Calculated properties

According to DFT (PBE), Ti5Ge3 (P63/mcm) has a density of states N(E) averaged over approximately E_F ± 0.4 eV of 0.738 states/eV per atom. According to DFT-LDA, LuInTa₂O₈ (P2) (+3% biaxial strain in the (001) plane) has a volume of 12 Å³ per atom. At the revPBE level, titanium orthosilicate (Cmmm) shows a formation energy per atom of -2.6 eV atom⁻¹. According to DFT (PBE), AuCuO (Cmme) has a volume of 16 Å³ per atom. According to DFT (PBEsol), Co₂IrAl (Immm) has a calculated density of 11.58 g cm⁻³, a mean distance to the closest neighbouring atom of 2.468 angstrom, a unit-cell parameter a of 2.833 angstrom, a lattice constant b of 4.097 angstrom, a c-axis length of 8.329 angstrom and a mean distance d_avg of the 12 nearest atoms from the Ir site of 2.640 angstrom. At the DFT-LDA level, TaMoTe₄ (P6̄m2) shows a volume of 25 Å³ per atom. According to DFT (PBE), CsTlIBr (P4/mmm) has a directionally averaged hole effective mass (harmonic mean) of 0.608 m0, a polycrystalline shear modulus in the Voigt-Reuss-Hill approximation of 4.98 GPa and an E_Hill of 13.00 GPa. According to DFT (PBE), B₆N₅P (R3) has a m_e* of 0.41 m0.